Calculated properties

Interstitial P in alpha-NbO2 [I41/a] was studied in HSE (remark: this charge state isn't settled), where its nearest-neighbour distance dNN of P (neighbour: O), charge +7 equals 1.65 Å.